| Crystal | Space group | Case | Functional | net magnetization [Bohr magnetons per atom] |
|---|---|---|---|---|
| MnTe2 | - | (001) slab, ca. 8 Å thick, outermost manganese exchanged for chromium | DFT-r2SCAN | 0.81 |
| FeRh2Sb | I4/mmm, tetragonal | (100) surface, 8.1 Å thick | revPBE | 0.93 |
| NaFeF3 | Cmcm, orthorhombic | (110) surface, 9.0 Å thick | r2SCAN+rVV10 | 0.80 |
| MgMnGe | P4/nmm, tetragonal | (001) surface, 19.3 Å thick | DFT-PBEsol | 0.64 |
| α-TiCl3 | - | - | DFT (LDA) | 0.25 |
| ordered FeSn0.5Ge0.5 | P-6m2, hexagonal | - | LAK | 1.18 |
| Fe2VN3 | P3m1, trigonal | - | DFT-PBE | 0.13 |
| Co2PtNi2 | R3m, rhombohedral | - | DFT-r2SCAN | 1.10 |
| bcc Fe | Im-3m, cubic | (001) surface, 14.2 Å thick | DFT-PBE | 2.44 |
| CoFe | Cmmm, orthorhombic | (010) surface, 4.0 Å thick | DFT-PBEsol | 2.28 |
| MnZnS2 | P4/mmm, tetragonal | - | DFT (LDA) | 1.01 |
| Au | - | (111) slab, ca. 12 Å thick, outermost gold exchanged for nickel | WC | 0.27 |